Calculated properties

SevenNet-0 (machine-learned potential) predicts that GdCr4C4 in I4/m has a VRH shear modulus G of 61.24 GPa, a Young's modulus E in the Hill approximation of 162.9 GPa, an elastic modulus C11 of 236.2 GPa, an elastic modulus C12 of 121.5 GPa, an elastic modulus C13 of 124.7 GPa and an elastic modulus C33 of 220.5 GPa. DFT-PBEsol predicts that CdTiSO6 in P-31c has an elastic modulus C13 of 76.01 GPa, an elastic modulus C33 of 155.0 GPa, an elastic modulus C44 of 43.09 GPa, a Poisson's ratio from the Hill-averaged bulk and shear moduli of 0.326, a longitudinal sound speed in the polycrystalline material of 6.657 km s⁻¹ and a transverse sound velocity v_t of the polycrystalline aggregate of 3.386 km s⁻¹. DFT-r2SCAN predicts that Hf2TaZrS8 in P3m1 has an electronic DOS in a window of about ±0.4 eV centered on the Fermi energy of 0.234 states/eV per atom. BEEF-vdW gives Ba2RhPdSn4 in Amm2 a formation energy per atom of -0.7 eV/atom. HSE06+D3(BJ) predicts that PtN2O2 in R-3m (+1.2% uniaxial strain along [1-100]) has a calculated bandgap energy of 3.1 eV. optB86b-vdW predicts that Mn2Au5Si in Pbam (remark: doubtful: it includes the strain energy of another functional's geometry) has a formation energy per atom of 0.1 eV/atom. DFT-r2SCAN predicts that CrIr2 in C2/m has an atomic volume of 13 A^3/atom. DFT-r2SCAN gives Pd3InSn2 in P6/mmm (P6/mmm ordered phase, 60% dissimilar pairs) a unit-cell parameter a of 5.655 Å, a unit-cell edge length c of 4.437 Å, a crystallographic density D_x of 9.074 g/cc and a nearest-neighbor distance averaged over all atoms of 2.767 Å. DFT-HSE06 predicts that Pd2Co3Pt2Ni in I-4m2 (-1.5% biaxial strain in the (100) plane) has a calculated bandgap energy of 0.0 eV. r2SCAN+rVV10 predicts that HfPtVS6 in P312 (on the lattice of HfZrVS6) has a magnetic moment per atom of 0.1 μB per atom. DFT-PBEsol predicts that ReNi5Al in P4/mmm has a calculated bandgap energy of 0.0 eV. WC predicts that MnTiVSe4 in Cm (spin spiral, turn angle 90°) has an electronic DOS in a window of about ±0.4 eV centered on the Fermi energy of 0.714 states/eV per atom and a largest on-site spin moment of 3.874 Bohr magnetons. PET-OMat-S (machine-learned potential) gives SrMnP2 in I4/mmm (external pressure of 1.5 GPa) an atomic volume of 19 A^3/atom. DFT-PBEsol gives Cs2HfBr5I in I4mm (+2% (110) biaxial strain) an atomic volume of 37 A^3/atom. DFT-PBEsol predicts that Co3Pd4Ni in Pmm2 (+1% uniaxial strain along [010]) has a magnetic moment per atom of 1.0 μB per atom. DFT-PBEsol gives AgVF6 in R-3 (remark: without LO-TO splitting) a highest phonon wavenumber at q = 0 (without LO–TO splitting) of 622 1/cm.